Calculated properties

TlLuBeS3 (thallium lutetium beryllium sulfide) [Cmcm] | DFT (r2SCAN) | electron density of states mass 4.0 m_e | effective density of conduction states at 300 K 2e+20 per cm³ | distance to the next conduction band 0.00 eV | hole mass 0.66 m_e | hole density of states mass 0.64 m_e | effective density of valence states at 300 K 1.3e+19 per cm³